Computed values

According to DFT-r2SCAN, orthorhombic LaScGa2 (Amm2, no. 38) has a nearest-neighbour Ga–Ga distance of 2.57 angstrom, a distance between the nearest scandium and gallium atoms of 2.97 angstrom and a distance between the nearest lanthanum and gallium atoms of 3.10 angstrom. According to DFT-r2SCAN, eta-carbide-type Ti3Cu3O has a distance between the nearest titanium and oxygen atoms of 2.09 angstrom and a nearest-neighbour Cu–Cu distance of 2.42 angstrom.